HSE06+D3 run on InAlS2Se (Cmc21), +1.5% biaxial strain in the (010) plane finished: calculated smallest direct gap = 2.645 eV, energy relative to the unstrained cell = 4.018 meV/atom, mean in-plane stress, positive in tension = 1.863 GPa
hybrid DFT (HSE06) run on ordered ZnS0.5Te0.5 (I-42d, tetragonal) finished: calculated smallest direct gap = 2.418 eV
GW (G0W0@PBE) run on InAlPAs (P3m1) finished: calculated smallest direct gap = 1.895 eV
hybrid DFT (HSE06) run on ordered CsRbAuP0.5As0.5 (Pm, monoclinic), keeping the Cs2Rb2Ag2PAs lattice finished: calculated smallest direct gap = 1.453 eV